Simulation summary

CaPdMn (space group Imma) by SevenNet-0 (machine-learned potential) (remark: not the ground state; without LO-TO splitting) → highest zone-center phonon 280 cm⁻¹